methylated a-SiO$_{2}$ (SiOCH model) with 2.8 Si-CH$_{3}$ and 1.4 OH per nm², reaction O-H* + HfCp(OMe)3 → O-Hf(C5H5)(OMe)2* + MeOH (HfCp(OMe)3 = (cyclopentadienyl)trimethoxohafnium), 1.45 nm² supercell | rev-vdW-DF2//r²SCAN+rVV10 (remark: r2SCAN+rVV10 missed its lab check on barriers; one patch of a glass that a learned potential made; the slab may have a lower form) | transition-state energy relative to the adsorbed state: 0.25 eV | saddle-point energy relative to the isolated reactants: -0.67 eV